First-principles data

ThSbAs in I4/mmm
functional: r2SCAN
volume: 27 Å³/atom

Sr<sub>2</sub>Hg<sub>2</sub>PbBi in P3m1, trigonal, no spin
functional: r2SCAN
volume: 32 Å³/atom